{"compound": "Ni3Cu6Sn2Bi", "space_group": "P3m1, trigonal", "method": "r²SCAN", "average volume per atom [Å^3/atom]": 14.1}
{"compound": "AgScSeTe", "space_group": "R3m", "method": "PBEsol", "average volume per atom [Å^3/atom]": 24.3}